GdSn3 in P4/mmm, -1% uniaxial strain along [110] by PBEsol => mean transverse strain 0.338 %
CoIn3 in P42/mnm, +1.5% uniaxial strain along [110] by r2SCAN => mean transverse strain -0.435 %
NbW3Se5Te3 in P3m1, no. 156, uniaxial [0001] strain of -1.5% by r²SCAN+rVV10 => mean transverse strain 0.100 %
UCoGa5 in P4/mmm, no. 123, uniaxial [001] strain of +3% by r2SCAN => mean transverse strain -0.773 %
CrNi6Sn in P4/mmm, no. 123, uniaxial [001] strain of -1% by PBEsol => mean transverse strain 0.372 %
MgCdZn4Se6 in P3m1, no. 156, uniaxial [1-100] strain of -1.5% by HSE06 => mean transverse strain 0.471 %
La4Cu4O4SSe3 in P4mm, no. 99, uniaxial [110] strain of +0.8% by r2SCAN => mean transverse strain -0.242 %
Nb3Mo3PbGe in R3, +3% uniaxial strain along [0001] by r2SCAN => mean transverse strain -0.904 %
RhPd in I4_1/amd, no. 141, uniaxial [001] strain of +1% by r2SCAN => mean transverse strain -0.353 %
GeSi5 in P3m1, no. 156, uniaxial [11-20] strain of -1.2% by r2SCAN => mean transverse strain 0.211 %
LaFeSi3 in I4mm, no. 107, uniaxial [110] strain of -4.5% by r2SCAN => mean transverse strain 1.022 %
Cs2InH5 in P4/mmm, no. 123, uniaxial [110] strain of -1% by HSE06 => mean transverse strain 0.301 %
rutile VO2, uniaxial [110] strain of -2.4% by r2SCAN => mean transverse strain 0.396 %
ordered BaMgAl0.25Ga0.75 in I4mm, no. 107, uniaxial [110] strain of -1.5% by r2SCAN => mean transverse strain 0.617 %
HfZr2S3Se3 in R3, no. 146, uniaxial [11-20] strain of -1% by r²SCAN+D3(BJ) => mean transverse strain 0.194 %
CrPt4Ni3 in I4/mmm, -3.6% uniaxial strain along [001] by PBEsol => mean transverse strain 1.326 %
Nb3Al2Mo4 in P-3m1, -1.5% uniaxial strain along [1-100] by r2SCAN => mean transverse strain 0.527 %
CdLaAu2Zn2 in P-3m1, no. 164, uniaxial [11-20] strain of +0.75% by r2SCAN => mean transverse strain -0.272 %
Hf4SnS3Se7 in P3m1, no. 156, uniaxial [1-100] strain of +0.8% by HSE06+D3 => mean transverse strain -0.156 %
In6P3AsSb2 in P3m1, no. 156, uniaxial [0001] strain of +2% by r2SCAN => mean transverse strain -0.442 %
TaP in I41md, -0.8% uniaxial strain along [110] by r2SCAN => mean transverse strain 0.197 %
SiO2 in P6_222, no. 180, uniaxial [0001] strain of +0.8% by r2SCAN => mean transverse strain -0.332 %
TiVO4 in I41md, +1% uniaxial strain along [100] by r2SCAN (remark: doubtful: the reference from which the result counts may be unsound) => mean transverse strain -0.173 %
Ta3WB3 in R3m, no. 160, uniaxial [0001] strain of +0.75% by r2SCAN => mean transverse strain -0.242 %
HfTe5 in Cmcm, no. 63, uniaxial [001] strain of +3% by r²SCAN+D3(BJ) => mean transverse strain -0.588 %
CsInMo2O8 in P-3m1, no. 164, uniaxial [11-20] strain of -2.4% by HSE06 => mean transverse strain 1.013 %
Ti8Ge in I4/mmm, +2% uniaxial strain along [110] by r2SCAN => mean transverse strain -0.765 %
hexagonal SrNiO3, uniaxial [1-100] strain of +1.5% by HSE06 => mean transverse strain -0.283 %
MgPb3Sn2Se6 in P3m1, no. 156, uniaxial [11-20] strain of +2% by r2SCAN => mean transverse strain -0.619 %
ordered MgSn0.5Si0.5N2 in I-4, no. 82, uniaxial [001] strain of -2% by PBEsol => mean transverse strain 0.808 %
Rh5PtNi4 in P3m1, -3.6% uniaxial strain along [0001] by PBEsol (remark: doubtful) => mean transverse strain 1.170 %
Nb5Mo3 in P4/mmm, no. 123, uniaxial [001] strain of -2.4% by r2SCAN => mean transverse strain 0.632 %